formula; theory; remark; result
amorphous Pb48Te52 oxide; r²SCAN with HSE06's shift; a learned potential made the glass; "calculated Tauc bandgap E_g 3.47 eV; index of refraction (n) for 633 nm light 2.161"
non-crystalline Ge₀.₂₁₅As₀.₂₄Se₀.₅₄₅; r²SCAN+D3; a learned potential made the glass; E_form -0.102 eV/atom
amorphous Ta54Pb25Zr21 oxide; r²SCAN with HSE06's shift; a learned potential made the glass; "calculated Tauc bandgap E_g 4.39 eV; index of refraction (n) for 633 nm light 2.171"
non-crystalline Sn₀.₄₅In₀.₃₅Zr₀.₁₄Ge₀.₀₆O₁.₈₂₅; r2SCAN; a learned potential made the glass; static relative permittivity ε_r 16.2
amorphous Al69Si31 oxide; r²SCAN+rVV10; a learned potential made the glass; "mass density ρ_m 2.896 g/cm³; tensile modulus 115 GPa; average cation coordination number 4.38; mean bond length 1.756 angstrom; E_form -3.10 eV/atom"
non-crystalline Si₀.₄₁B₀.₂₈Y₀.₁₆Al₀.₁₅O₁.₇₀₅; r²SCAN+rVV10; a learned potential made the glass; "mass density ρ_m 2.870 g/cm³; tensile modulus 76.6 GPa; average cation coordination number 4.23; mean bond length 1.785 angstrom; E_form -3.03 eV/atom"
non-crystalline Si₀.₆₃Ge₀.₂₇Na₀.₁O₁.₈₅; r²SCAN with HSE06's shift; a learned potential made the glass; "calculated Tauc bandgap E_g 5.51 eV; index of refraction (n) for 633 nm light 1.536"
amorphous Co66B34; r2SCAN; a learned potential made the glass; "mass density ρ_m 7.962 g/cm³; average coordination number Z 11.8; mean bond length 2.315 angstrom; E_form -0.0243 eV/atom"
non-crystalline SiAlYOxNy (Si:Al:Y = 60:35:5, O:N = 54:46); r2SCAN; a learned potential made the glass; static relative permittivity ε_r 7.72
non-crystalline Si₀.₁₈Sb₀.₁₉Te₀.₆₃; r²SCAN+rVV10; a learned potential made the glass; "mass density ρ_m 5.109 g/cm³; tensile modulus 19.8 GPa; average coordination number Z 2.62; mean bond length 2.698 angstrom; E_form 0.0120 eV/atom"
non-crystalline In₀.₆₉Mg₀.₁₆W₀.₁₅O₁.₆₄₅; r²SCAN+rVV10; a learned potential made the glass; "mass density ρ_m 6.647 g/cm³; tensile modulus 103 GPa; average cation coordination number 5.55; mean bond length 2.101 angstrom; E_form -2.03 eV/atom"
a-Fe₀.₄₈Co₀.₂₂Si₀.₁₉P₀.₁₁; r2SCAN; a learned potential made the glass; "mass density ρ_m 7.009 g/cm³; average coordination number Z 12.1; mean bond length 2.533 angstrom; E_form -0.158 eV/atom"